{"formula": "As2 Hf3 P2 Zr1", "sg": "P3m1", "xc": "r²SCAN", "bulk modulus [GPa]": 142}